Calculated properties

formula	space group	method	formation energy [eV per atom]
orthorhombic VFePt2	Pmmn, #59	r2SCAN	-0.55
CsSc4SnO2Te2	P4/mmm	r2SCAN	-1.98
Na2Sr4(O2)5	C2/m	r2SCAN	-1.81
triclinic Ba8Sr8Ca7GdBiMo7O48	P1, #1	r2SCAN	-2.88
cubic AgCo2Se4	Fd-3m, #227	r2SCAN+rVV10	-0.29
orthorhombic RbGeOF	Pna2_1, #33	HSE06	-1.95
tetragonal HgInGaSnP4	I-4, #82	r2SCAN+rVV10	-0.21
orthorhombic CaLuYO4	Pnma, #62	r2SCAN	-3.65
monoclinic K3InSb2	P2_1/c, #14	r2SCAN+rVV10	-0.57
orthorhombic ordered Mg0.5Cd0.5O	Pna2_1, #33	r2SCAN	-2.02
rhombohedral NaCaSn3GeAs4	R-3m, #166	r2SCAN+rVV10	-0.44
orthorhombic LaNb2N4	Cmcm, #63	r2SCAN	-1.38